DFT results

SrBaSI2 (space group P1)
functional: HSE06+D3
remark: doubtful
CBM effective mass: 0.84 m0

gold cobalt sulfide AuCoS2 (space group R-3m)
functional: r²SCAN
CBM effective mass: 0.51 m0

ZrSSe (space group P2/m), 2D form, 1-layer-thick film
functional: r2SCAN+rVV10
CBM effective mass: 0.42 m0

perovskite cadmium metastannate
functional: r²SCAN
CBM effective mass: 0.19 m0